{"formula": "boundary diffusion of W along the commensurate (coincidence) Rh(111)/3C-SiC(111) interface, Si termination", "case": "4:3 lattice match, 30° rotation, strains of 0.7% and 0.7% in SiC", "xc": "r²SCAN", "remark": "this method missed its lab check; an idealized interface", "energy change on segregation from the lowest-energy site in bulk Rh (negative if energetically favourable) [eV]": -0.07}
{"formula": "S diffusion along the coincidence interface of Rh(111) with TiN(001)", "case": "16:11 lattice match, 4.3° rotation, strains of 2.4% and -0.8% in TiN", "xc": "RPBE", "remark": "the same calculation in r2SCAN missed its lab check; an idealized interface", "energy change on segregation from the lowest-energy site in bulk Rh (negative if energetically favourable) [eV]": -1.11}
{"formula": "migration of Mg along a Σ3 [1-10](112) symmetric tilt grain boundary in fcc-Rh", "xc": "RPBE", "remark": "the same calculation in r2SCAN missed its lab check", "energy change on segregation from the lowest-energy site in bulk Rh (negative if energetically favourable) [eV]": -0.20}
{"formula": "Cl diffusion along the coherent interface of Rh(111) with Ru(0001)", "case": "surface cell ratio 1:1, misorientation 0°, Ru strain ε1 = -0.6%, ε2 = -0.6%", "xc": "r²SCAN", "remark": "this method missed its lab check; an idealized interface", "energy change on segregation from the lowest-energy site in bulk Rh (negative if energetically favourable) [eV]": -0.12}